DFT results

Calculations on intermetallic CoPtNi3 in No. 107 with EAM (force field) yield a shear modulus (Hill average) of 62.44 GPa, a Young's modulus (Hill average) of 168.3 GPa, an elastic constant C11 of 287.2 GPa, an elastic constant C12 of 114.9 GPa, an elastic constant C13 of 163.2 GPa and an elastic constant C33 of 204.5 GPa.

Calculations on a (010)-oriented film of Cs4RuO4 (cesium ruthenium oxide) (around 13 Å in thickness, indices relative to the ordered structure's axes, outermost O exchanged for S) with HISS (remark: doubtful: the cells may differ in a second way, such as a distortion that only some of them made, so their differences needn't come from the stated change) yield a net moment of 0.22 μB/atom.

Calculations on Cl substituting for Se (site 1 of 2) in Sn3S4Se2 in P3m1 (1 in 14) with PET-OMat-S (machine-learned potential) (remark: doubtful: it includes the strain energy of another functional's geometry) yield a substitution energy of -1.18 eV.

Calculations on intermetallic MgVCo2 in No. 123 with PBEsol yield a net moment of 0.24 μB/atom.

With r2SCAN, we obtain for Ta substituting for Zr in Sc4ZrRh5 in P4/mmm (1 in 4) a density of states within about 0.4 eV of the Fermi level of 0.575 states/eV per atom.

With PET-OMat-S (machine-learned potential), we obtain for the (11-20) facet of Zr3MoAl2N2 (zirconium molybdenum aluminum nitride) in No. 156 (6.4 Å thin film) a surface energy of 1.66 J/m2.

Calculations on the point defect V_{Al} (q = 0) in BaAlGe (barium aluminum germanide) in No. 187 (24-site supercell) with LDA yield a density of states within about 0.4 eV of the Fermi level of 0.546 states/eV per atom.

With HSE06, we obtain for the (100) surface of Mn2PAs in Pmn21 (9.7 Å film) (remark: doubtful) a work function of 4.38 eV.

With PBEsol, we obtain for the (110) intermetallic WPt5Zn4 surface in No. 123 (3.9 Å thin film) a surface energy of 2.11 J/m2.

Calculations on intermetallic La2RuZn4 in No. 129 with PET-OMat-S (machine-learned potential) yield an energy of formation of -0.35 eV/atom.

Calculations on a nanosheet of Hf2Ti2VSe10 (hafnium titanium vanadium selenide) in No. 12 (1L) with HSEsol yield a largest spin moment on one atom of 1.724 μB.

Calculations on MgTlO6I in P312 with PBEsol yield a lowest optical phonon at the zone centre (negative if imaginary) of 87.76 cm⁻¹.

With PBEsol, we obtain for the (110) intermetallic Ta4Ru3Al surface in No. 123 (4.2 Å thin film) a surface energy of 2.38 J/m2.

Calculations on the point defect Cr_{Si} in Si in No. 206 (1 of 64 replaced) with r2SCAN+rVV10 (remark: doubtful: the moment doesn't fit the electron count, so bands are partly filled on this k-mesh) yield a net spin moment of the cell of 2.5 μB and a largest spin moment on one atom of 2.809 μB.

With r2SCAN, we obtain for GeLi2PbS2Se2 in No. 3 a volume of 22.5 Å³/atom.

Calculations on Cd substituting for Ga (site 5 of 5) in Ga5Al3P2As6 in Pm (1 in 10) with r2SCAN yield a lattice constant a of 6.880 Å, a lattice constant b of 3.998 Å, a lattice constant c of 13.27 Å, a mean distance from the doped site to its 4 nearest neighbours of 2.556 Å and a change in volume per atom of 1.308 %.

Calculations on Pt2S3Se2TaTe in No. 8 with r2SCAN+D3(BJ) yield a computed band gap of 0.00 eV.

With HSE06, we obtain for the (10-11) surface of Li6UO6 in R-3m (5.2 Å film) an ionization energy of 5.67 eV.

With rVV10, we obtain for the point defect V_{Te} (q = 0) (site 5 of 6) in Mo3S2Te6W in No. 8 (24-atom cell, chemical potentials of the pure elements) a defect formation energy of 2.65 eV.

With r2SCAN+D3(BJ), we obtain for a sheet of ZrTe in P4/nmm (1 layer) a mean distance to the nearest neighbour of 2.954 Å, a height between the outermost atoms of 4.305 Å and a lattice constant a of 3.774 Å.

With r2SCAN, we obtain for Pb substituting for Sn in La5Ir2Sn in Fmmm (1 in 4) a substitution energy of 0.20 eV.

Calculations on the (110) intermetallic HfAgCuIn surface in No. 216 (11.5 Å thin film) with r2SCAN yield a mean distance to the nearest neighbour of 2.750 Å, a distance between the film's outermost nuclei of 10.23 Å and a shortest distance between two atoms of 2.659 Å.

Calculations on Mn substituting for Mo in TaMo2 in I4/mmm (1 in 18) with r2SCAN yield a density of states within about 0.4 eV of the Fermi level of 0.443 states/eV per atom.

Calculations on Y2O3 in R-3c with r2SCAN yield an energy of formation of -3.84 eV/atom. In the lab, Y2O3 (Ia-3) shows a formation enthalpy of -1900 kJ/mol (298 K).